Q: What does RPBE//rev-vdW-DF2 give for the reaction SiH3OC(CH3)(CHC(CH3)(O))* → SiH2OC(CH3)(CHC(CH3)(O))* + H* on Rh(111) (remark: a lower, chelated state may have been missed; the path may rise further; the barrier may be far too high, as the path may not begin at the reactant's lowest pose; it probably has a faster way to split; only an estimate, as no saddle converged; a reactant or product has no intact minimum; further bonds break past the saddle; the reactant is unbound in this method, so this means little)?
A: The barrier height from the adsorbed reactant to the transition state is 0.02 eV.